DFT results

Calculations on La8Ni2Ir (C2/m) with r2SCAN yield a main component Vzz of the EFG tensor at Ir of -22.8 ×10²¹ V/m² and a η of the EFG at Ir of 0.28.
With r2SCAN, we obtain for Y3RhIr2In2Sn (Amm2) a main component Vzz of the EFG tensor at Ir of 32.3 ×10²¹ V/m², a η of the EFG at Ir of 0.32, an abs(CQ) for Ir of 638 MHz and a highest NQR transition frequency for Ir of 324 MHz.
With r2SCAN, we obtain for ScMgPt5Si2 (P4/mmm) a main component Vzz of the EFG tensor at Si of -0.45 ×10²¹ V/m².
Calculations on Y2AuO4 (I4/mmm) with r2SCAN yield a main component Vzz of the EFG tensor at Au of 41.8 ×10²¹ V/m², a η of the EFG at Au of 0.00, an abs(CQ) for Au of 552 MHz and a highest NQR transition frequency for Au of 276 MHz.
With r2SCAN, we obtain for Sc2RuAu (P4/mmm) a main component Vzz of the EFG tensor at Au of 8.72 ×10²¹ V/m², a η of the EFG at Au of 0.00, an abs(CQ) for Au of 115 MHz and a highest NQR transition frequency for Au of 57.7 MHz.
With r2SCAN, we obtain for Pt2NiIn (I4/mmm) a main component Vzz of the EFG tensor at Pt of 14.3 ×10²¹ V/m² and a η of the EFG at Pt of 0.05.
With r2SCAN+rVV10, we obtain for NaAuPo (Pnma) a main component Vzz of the EFG tensor at Au of -35.1 ×10²¹ V/m² and a η of the EFG at Au of 0.46.
With r2SCAN, we obtain for Na4CuAuAs2 (C2/m) a main component Vzz of the EFG tensor at Au of -48.1 ×10²¹ V/m², a η of the EFG at Au of 0.39, an abs(CQ) for Au of 636 MHz and a highest NQR transition frequency for Au of 326 MHz.